Simulation summary

Task: estimate the PBEsol on rescaled RPBE geometries result for the O_i defect in cobalt metal [No. 225] (ferromagnetic state, energetically preferred site, 6-fold Co-coordinated O, H2O as O source and H2 as by-product) (remark: the same calculation in RPBE missed its lab check on heats of solution).
Answer: solution energy (without zero-point energy) 2.22 eV and solution energy (with zero-point energy from RPBE) 1.99 eV

Task: estimate the harmonic transition-state theory on rev-vdW-DF2 result for Ru(CO)2* → Ru(CO)* + CO* on Ru(0001) precovered with 3.9 N atoms/nm² (slab cell with a surface area of 1.02 nm²) (remark: this method missed its lab check on clean surfaces' barriers; the barrier may be too high, as the path starts above the reactants' lowest state; the search may have missed a lower arrangement of the layer).
Answer: log10 of the forward rate constant in s⁻¹ (200 °C) 6.5, log10 of the forward rate constant in s⁻¹ (300 °C) 7.5, log10 of the forward rate constant in s⁻¹ (400 °C) 8.2 and log10 of the backward rate constant in s⁻¹ (300 °C, per site at unit coverages) 9.1

Q: What does r2SCAN+rVV10 give for the reaction Hf(NMe2)4 → C8H23HfN4* + H* (by C-H scission; Hf(NMe2)4 = tetrakis(dimethylamido)hafnium) at a full inhibitor layer of trichloro(propyl)silane (bound by Si(nPr)Cl3 → SiC3H7Cl2* + Cl*; 2.0 per nm²) on pristine Cu(111) (in-plane cell area 1.48 nm²) (remark: an unconfirmed saddle; the inhibitors move aside, over an unknown barrier)?
A: The Bader charge of the reacting C atom at the transition state is 0.54 e and the Bader charge of the reacting H atom at the transition state is -0.18 e.

Q: What does LAK on r2SCAN geometries give for a Ga atom (bonded to 4 O; 3.76 Å from the defect) at an O vacancy (charge 0; the missing O was bonded to 2 In, 1 Ga and 1 Zn; nearest metals Zn at 1.5 Å, In at 1.9 Å, Ga at 2.1 Å, In at 3.0 Å and Ga at 3.6 Å) in a-InGaZnO4 (cooling rate 3 K/ps) (remark: such values missed their lab check; a learned potential made the glass; includes a lasting rearrangement of the glass; the sign means little, as η is near 1)?
A: The quadrupole coupling C_Q of ⁷¹Ga is -12.1 MHz.

Q: What does HSE06-D3(BJ)//r2SCAN+rVV10 give for the reaction In(CH3)3(g) + NH2* → NH(In(CH3)2)* + CH4(g) (exchange with a surface group; the two bonds swap partners) at a surface Ga atom on otherwise clean GaN(10-10) surface (with an H-terminated N neighbour, 1.32 nm² supercell) (remark: not checked against measurements; other bonds change too)?
A: The reaction energy (from the separated reactants to the separated products) is -2.41 eV, the reaction energy (from the separated reactants to the adsorbed products, before desorption) is -2.53 eV and the desorption energy of the gaseous product is 0.11 eV.

Q: What does PBEsol ΔSCF on r2SCAN+rVV10 geometries give for a Si atom (bonded to 3 Rh of the surface) of the adsorbed product of the step SiH3* → SiH2* + H* (earlier: SiH4 dissociates at its bond to H) on bare Rh(111) surface (adsorbed at a surface density of 1.01 × 10¹⁴ per cm²) (remark: not checked against measurements; two H had left the Si atom beforehand, which the equation doesn't show; the product may have lower forms)?
A: The core-level Si 2p3/2 binding-energy shift (relative to Si bonded to 4 H in gaseous SiH4, after adding the adsorbate-free surface's work function) is -2.94 eV.

Task: estimate the r2SCAN on HSE06 geometries result for the Vac_C–Vac_C center in 4H-carborundum [No. 186] (4H polytype, charge -1, spin 1/2, on the quasi-cubic site of C and the quasi-cubic site of C, about C1 symmetry, nucleus: C with 4 Si at 1.86 to 1.89 Å, 4.79 Å from the atom with the most spin) (remark: in a test radical the isotropic part was over 25% off the all-electron value).
Answer: isotropic ¹³C hyperfine coupling a 23.6 MHz and axial ¹³C hyperfine coupling b (A∥ = a + 2b) 2.61 MHz

Q: What does HSE06//r2SCAN+rVV10 give for F-substituted hydroxylated hexagonal La2O3(0001) (rearranged OH termination, 5.0 OH replaced per nm²) (1.20 nm² slab cell)?
A: The highest occupied level of the slab's upper half (relative to vacuum) is -5.91 eV and the lowest unoccupied level of the slab's upper half (relative to vacuum) is -0.85 eV.

Q: What does rev-vdW-DF2//r2SCAN+rVV10 give for Ge2H6 adsorbed on clean Si(100)-p(2×2) with buckled dimers (in-plane cell area 1.18 nm²) (remark: this method missed its lab check on desorption)?
A: The molecular adsorption energy (negative if bound) is -0.67 eV.

Q: What does r2SCAN+rVV10 give for BCl3 adsorbed on clean p(2×2)-reconstructed Si0.5Ge0.5(100) surface with asymmetric dimers (in-plane cell area 1.22 nm²) (remark: not checked against measurements; one random arrangement of the alloy)?
A: The molecular adsorption energy (negative if bound) is -0.43 eV.

Task: estimate the RPBE//rev-vdW-DF2 result for CH3F adsorption on Ru/Si-terminated CsCl-type RuSi(110) (remark: the same calculation in rev-vdW-DF2 missed its lab check).
Answer: adsorption energy (negative if bound) 0.13 eV and formation energy (against CH4(g), HF(g) and H2(g)) 1.34 eV

Task: estimate the CCSD(T)//PBE0-D3(BJ) result for the gas-phase reaction CI4 → CI3 + I.
Answer: bond dissociation enthalpy at 298 K 158.9 kJ/mol

Task: estimate the r2SCAN-D4//ωB97X-D3(BJ) result for the gas-phase dissociative electron attachment e⁻ + InMe2(SMe) → InMe2 + SMe⁻ (remark: not checked against measurements).
Answer: thermochemical threshold energy at 0 K 1.30 eV

Q: What does transition-state theory on rev-vdW-DF2//r2SCAN+rVV10 give for the reaction N-H* + WF6 → N-WF5* + HF (first ligand exchange) on AlN(10-10) passivated with NH2 on Al and H on N, one on each top-layer atom (in-plane supercell area 0.93 nm²) (remark: r2SCAN+rVV10 missed its lab check on barriers; other bonds change too)?
A: The log10 of the rate constant of crossing the barrier in s⁻¹ (from the adsorbed state, 400 °C) is 8.3.

Task: estimate the r2SCAN result for interstitial-type H defect near the interface of a monoclinic HfO2(001) layer on non-crystalline SiO2 (5.6 Å into the monoclinic HfO2 from interface 2, bonded to 1 O at charge +1, bonded to 3 Hf at charge -1, Fermi level at the VBM of monoclinic HfO2, against H2 molecules) (remark: one site in one model; not checked against measurements).
Answer: formation energy (charge +1) -1.87 eV

Task: estimate the r2SCAN + a Boltzmann size-effect model result for D022 NbPd3 [No. 139] (monocrystalline with (001) top facet, current flow along [100], zero surface specularity) (remark: not checked against measurements; its bulk resistivity comes from a calculation that missed its lab check).
Answer: square-wire resistivity at 295 K (5 nm wide) 29.8 μΩ cm, square-wire resistivity at 295 K (10 nm wide) 21.0 μΩ cm and square-wire resistivity at 295 K (20 nm wide) 16.2 μΩ cm